rev-vdW-DF2 run on SiH4 adsorbed on bare Cu(110), coverage 0.93 per nm², intact (remark: at best metastable, as a reacted form is lower in r2SCAN+rVV10) finished: shortest bond from adsorbate Si to surface Cu = 2.38 Å